Calculated properties

With r²SCAN, we obtain for ordered CuBTe₀.₅S₁.₅ (C2, no. 5) a lattice thermal conductivity along a at 300 K by the Boltzmann equation in r2SCAN of 5.80 W/(m K), a lattice thermal conductivity along b at 300 K by the Boltzmann equation in r2SCAN of 4.92 W/(m K), a lattice thermal conductivity along c at 300 K by the Boltzmann equation in r2SCAN of 5.79 W/(m K), a free path beyond which half of the heat is carried at 300 K by the Boltzmann equation in r2SCAN of 97.0 nm, a mean lattice thermal conductivity with one isotope of each element at 300 K by the Boltzmann equation in r2SCAN of 5.60 W/(m K) and a share of the heat-carrying phonons' scattering that is by four-phonon collisions at 300 K by the Boltzmann equation in r2SCAN of 8.2 %.